First-principles data

TiSnSe4 (Imma); r2SCAN meta-GGA; a-axis length: 7.267 Å; unit-cell parameter b: 7.725 Å; unit-cell edge length c: 10.80 Å; calculated density: 5.285 g/cm3; avg. NN distance r_NN: 2.606 Å